Relaxed structures from a DFT study of the etch step CH2F2(g) → CH2F (on 1 P) + F (on 1 Ga) (CH2F2 breaking its C-F bond) on bare GaP(110)

They can include metastable forms and reference structures, such as a clean host or a free molecule. Learned potentials proposed many of the starting structures, and made any amorphous part.

A slab (CF2Ga30H2P30), relaxed in r2SCAN+rVV10 with the first 24 atoms held:
65
Lattice="11.5331 0 0 0 10.8735 0 0 0 25" pbc="T T F"
P 1.923 1.507 6
P 5.767 1.509 6
P 9.61 1.507 6
P 1.922 6.945 6.001
P 5.767 6.945 6
P 9.611 6.945 6.001
Ga 0 0.376 6.609
Ga 3.845 0.375 6.609
Ga 7.688 0.375 6.609
Ga 0 5.812 6.609
Ga 3.845 5.813 6.609
Ga 7.689 5.813 6.609
Ga 1.923 2.694 8.055
Ga 5.767 2.695 8.055
Ga 9.611 2.694 8.055
P 0 4.058 8.123
P 3.844 4.06 8.124
P 7.689 4.06 8.124
Ga 1.922 8.131 8.055
Ga 5.767 8.131 8.055
Ga 9.611 8.131 8.055
P 0 9.496 8.125
P 3.844 9.496 8.125
P 7.689 9.496 8.125
Ga 0.002 0.001 10.049
Ga 3.843 0 10.049
Ga 7.688 0.002 10.047
P 1.922 1.381 10.045
P 5.766 1.38 10.046
P 9.611 1.379 10.045
Ga 0 5.441 10.043
Ga 3.844 5.438 10.047
Ga 7.689 5.44 10.046
P 1.923 6.819 10.049
P 5.766 6.819 10.047
P 9.611 6.82 10.047
Ga 1.918 2.689 12.038
Ga 5.767 2.686 12.041
Ga 9.613 2.697 12.031
P 3.844 4.05 11.965
P 0.001 4.06 11.961
P 7.687 4.055 11.963
Ga 1.929 8.136 12.04
Ga 5.758 8.14 12.032
Ga 9.613 8.135 12.036
P 0.003 9.498 11.975
P 3.842 9.508 11.968
P 7.689 9.496 11.972
Ga 0.008 0.381 13.491
Ga 7.695 0.385 13.479
Ga 3.835 5.799 13.48
Ga 7.697 5.803 13.48
Ga 11.531 5.804 13.483
Ga 3.839 0.329 13.564
P 1.921 1.522 14.091
P 5.773 1.507 14.097
P 9.615 1.514 14.09
P 1.92 6.936 14.094
P 5.766 6.927 14.079
P 9.611 6.943 14.093
F 3.753 9.757 15.37
H 5.69 9.703 15.927
C 4.707 9.573 16.378
H 4.529 8.581 16.791
F 4.488 10.519 17.305
